{"formula": "adsorbed MoOCl4 on CH3-terminated amorphous SiO2, with 4.1 CH3 per nm² bonded to surface Si", "case": "adsorbed without dissociation, 0.69/nm²", "xc": "HSE06-D3//r2SCAN+rVV10", "remark": "not checked against measurements; one small patch, and a learned potential made the glass", "adsorption energy, negative when adsorption is favourable [eV]": -0.75}
{"formula": "bcc Mo(110)–hcp Ti(0001)–bcc Mo(110) double-interface system (Ti thickness: 4 atomic layers)", "case": "listed bottom to top, 15:14:15 surface-cell match, strain ≤ 0.9%, close-packed rows parallel", "xc": "PBEsol", "remark": "the same calculation in r2SCAN missed its lab check; an idealized interface", "Ti/upper Mo interface work of adhesion [J m-2]": 5.12}